DFT results

Within r2SCAN, the (010) surface of MnTiVSe2S2 (Cm) (ending in MnTiVSe2S2 over MnTiVSe2S2) is found to have a surface energy per unit area of 0.71 J/m^2.
Within r2SCAN+U, the (001) surface of Ca2AlMoO6 (P2_1/c, #14) (terminated by half a layer of Ca2O2 over 2 O) is found to have a surface energy per unit area of 1.50 J/m^2.
The (0001) surface of α-Bi (terminated by Bi over Bi) was studied in r2SCAN+rVV10, where its surface energy per unit area equals 0.31 J/m^2. As measured, Bi (phase not stated) has a mean surface energy of 0.55 J/m² (523 K).
Within r2SCAN, the (110) surface of BiGaAl2O6 (C2/c, #15) (terminated by O over Bi) is found to have a surface energy per unit area of 0.71 J/m^2.